Calculated properties

Within HSE, Nb2O5 in P-1 is found to have a calculated band gap E_g of 3.76 eV. When Nb2O5 (phase not stated) is measured, the band gap is 3.4 eV (approximate).